Computed values

formula & space group & case & functional & remark & result \\
\hline
PdAu₂Zn₂ & R3̄m & neutral Pd vacancy (V_Pd), 35-atom cell & r2SCAN & - & density of electronic states g(E) within roughly 0.4 eV on either side of the Fermi level 0.246 states/eV per atom \\
delafossite PdCoO₂ & - & Nb dopant on a Co site (Nb_Co), 14.3% Nb & PBEsol & doubtful: the average over energy may be far from the value at the Fermi level itself, and can even change the other way & density of electronic states g(E) within roughly 0.4 eV on either side of the Fermi level 0.420 states/eV per atom \\
TiAl3 & I4/mmm & Zn substituting for Ti (site 2 of 2), 12.5% Zn & v2-sregTM & - & density of electronic states g(E) within roughly 0.4 eV on either side of the Fermi level 0.360 states/eV per atom \\
Ti₉Zn₃CN₂ & P3̄m1 & - & r2SCAN & - & density of electronic states g(E) within roughly 0.4 eV on either side of the Fermi level 0.625 states/eV per atom; excess enthalpy over a mechanical mixture of Pm3̄m Ti₃ZnN and Pm3̄m Ti₃ZnC -1.892 meV per atom \\
Zr₄CuC₂N & R3̄m & - & r2SCAN+D3(BJ)-ATM & - & density of electronic states g(E) within roughly 0.4 eV on either side of the Fermi level 0.459 states/eV per atom \\
2H-niobium disulphide & P6₃/mmc & Sr dopant on a Nb site (Sr_Nb), 1 in 8 & r2SCAN+D3(BJ) & doubtful: the cells may differ in a second way, such as a distortion that only some of them made, so their differences needn't come from the stated change & density of electronic states g(E) within roughly 0.4 eV on either side of the Fermi level 0.561 states/eV per atom \\
La₃Ni₈Sn & Cm & - & MVS & - & density of electronic states g(E) within roughly 0.4 eV on either side of the Fermi level 0.740 states/eV per atom \\
Y₂IrRh & Fm3̄m & Ni dopant on an Ir site (Ni_Ir), 1 in 8 & HSE06 & - & density of electronic states g(E) within roughly 0.4 eV on either side of the Fermi level 0.336 states/eV per atom \\
Nb₂VN₃ & R32 & neutral vanadium vacancy (Vac_V), 24-atom cell & PBEsol & - & density of electronic states g(E) within roughly 0.4 eV on either side of the Fermi level 0.285 states/eV per atom \\
HfTiC2 & R3m & B substituting for C (site 7 of 8), 4.17% B & PBEsol & - & density of electronic states g(E) within roughly 0.4 eV on either side of the Fermi level 0.175 states/eV per atom \\
Ba2IrCu & R3m & neutral Cu-on-Ir antisite, 28-atom cell & TASK & - & density of electronic states g(E) within roughly 0.4 eV on either side of the Fermi level 0.527 states/eV per atom \\
W₂MoCrN₄ & P6̄m2 & neutral N vacancy (V_N) (next to 3 Cr and 3 W), 32-atom cell & PBEsol & - & density of electronic states g(E) within roughly 0.4 eV on either side of the Fermi level 0.457 states/eV per atom \\